Calculated properties

We ran rev-vdW-DF2 on CuS₂Br₆ (space group P1̄, no. 2) and found that its interchain binding energy is 244 meV/Å.